compound & system & functional & remark & result \\
\hline
non-crystalline In-Ga oxide of metal composition In:Ga = 1:1 & nearest metal to an H on metal at an O vacancy holding two H (charge 0) & HSE06 on r2SCAN geometries & such values missed their lab check, which had only other elements; a learned potential made the glass; some sites include a lasting rearrangement of the glass & mean abs(C_Q) of ¹¹⁵In over 7 sites where the atom is In 278 MHz; minimum magnitude of the ¹¹⁵In quadrupolar coupling constant C_Q over 7 In sites 181 MHz; ¹¹⁵In C_Q magnitude (max. of 7 In sites) 461 MHz; variability (1 SD) in the magnitude of the ¹¹⁵In QCC (C_Q) across 7 In-occupied sites 102 MHz \\
amorphous 5:1:3 indium-gallium-zinc oxide & nearest metal to an H on metal at an O vacancy holding two H (charge 0) & LAK on r2SCAN geometries & such values missed their lab check, which had only other elements; a learned potential made the glass; some sites include a lasting rearrangement of the glass & mean abs(C_Q) of ¹¹⁵In over 8 sites where the atom is In 258 MHz; minimum magnitude of the ¹¹⁵In quadrupolar coupling constant C_Q over 8 In sites 160 MHz; ¹¹⁵In C_Q magnitude (max. of 8 In sites) 437 MHz; variability (1 SD) in the magnitude of the ¹¹⁵In QCC (C_Q) across 8 In-occupied sites 99 MHz; ¹¹⁵In quadrupole coupling constant magnitude C_Q averaged over the 4 sites where the ¹¹⁵In bonds to 4 O and 1 H 203 MHz; ¹¹⁵In quadrupole coupling constant magnitude C_Q averaged over the 3 sites where the ¹¹⁵In bonds to 5 O and 1 H 271 MHz \\
amorphous InGaZnO4 (cooled at 3 K/ps) & metal with a share of the trapped electrons at an O vacancy (charge 0) & LAK on r2SCAN geometries & such values missed their lab check, which had only other elements; a learned potential made the glass; some sites may ionize in a larger cell; some sites include a lasting rearrangement of the glass & mean abs(C_Q) of ¹¹⁵In over 22 sites where the atom is In 267 MHz; minimum magnitude of the ¹¹⁵In quadrupolar coupling constant C_Q over 22 In sites 74 MHz; ¹¹⁵In C_Q magnitude (max. of 22 In sites) 482 MHz; variability (1 SD) in the magnitude of the ¹¹⁵In QCC (C_Q) across 22 In-occupied sites 108 MHz; absolute value of C_Q(¹¹⁵In), averaged over the 4 sites with 3-fold oxygen coordination 365 MHz; absolute value of C_Q(¹¹⁵In), averaged over the 9 sites with 4-fold oxygen coordination 271 MHz \\
non-crystalline In-Zn oxide of metal composition In:Zn = 1:1 & nearest metal to an H on metal at an O vacancy holding one H (charge +1) & r2SCAN & such values missed their lab check, which had only other elements; a learned potential made the glass; some sites include a lasting rearrangement of the glass & mean abs(C_Q) of ¹¹⁵In over 7 sites where the atom is In 207 MHz; minimum magnitude of the ¹¹⁵In quadrupolar coupling constant C_Q over 7 In sites 148 MHz; ¹¹⁵In C_Q magnitude (max. of 7 In sites) 259 MHz; variability (1 SD) in the magnitude of the ¹¹⁵In QCC (C_Q) across 7 In-occupied sites 44 MHz; ¹¹⁵In quadrupole coupling constant magnitude C_Q averaged over the 4 sites where the ¹¹⁵In bonds to 4 O and 1 H 213 MHz; ¹¹⁵In quadrupole coupling constant magnitude C_Q averaged over the 3 sites where the ¹¹⁵In bonds to 5 O and 1 H 198 MHz \\
non-crystalline In-Zn oxide of metal composition In:Zn = 1:3 & metal with a share of the trapped electrons at an O vacancy (charge 0) & r2SCAN & such values missed their lab check, which had only other elements; a learned potential made the glass; most sites may ionize in a larger cell; some sites include a lasting rearrangement of the glass & absolute value of C_Q(¹¹⁵In), averaged over the 5 sites with 5-fold oxygen coordination 210 MHz \\
amorphous 4:1:1 indium-gallium-zinc oxide & metal atom (of those within 4 Å) whose 1s level changes most at an O vacancy (charge +2) & LAK on r2SCAN geometries & such values missed their lab check, which had only other elements; a learned potential made the glass; most sites include a lasting rearrangement of the glass & mean abs(C_Q) of ¹¹⁵In over 22 sites where the atom is In 238 MHz; minimum magnitude of the ¹¹⁵In quadrupolar coupling constant C_Q over 22 In sites 92 MHz; ¹¹⁵In C_Q magnitude (max. of 22 In sites) 382 MHz; variability (1 SD) in the magnitude of the ¹¹⁵In QCC (C_Q) across 22 In-occupied sites 77 MHz \\
amorphous 2:1:1 indium-gallium-zinc oxide & metal with a share of the trapped electrons at an O vacancy (charge 0) & LAK on r2SCAN geometries & such values missed their lab check, which had only other elements; a learned potential made the glass; some sites may ionize in a larger cell; some sites include a lasting rearrangement of the glass & absolute value of C_Q(¹¹⁵In), averaged over the 10 sites with 5-fold oxygen coordination 226 MHz \\
amorphous 2:3:1 indium-gallium-zinc oxide & metal with a share of the trapped electrons at an O vacancy (charge 0) & LAK on r2SCAN geometries & such values missed their lab check, which had only other elements; a learned potential made the glass; some sites may ionize in a larger cell; some sites include a lasting rearrangement of the glass & absolute value of C_Q(¹¹⁵In), averaged over the 5 sites with 5-fold oxygen coordination 211 MHz \\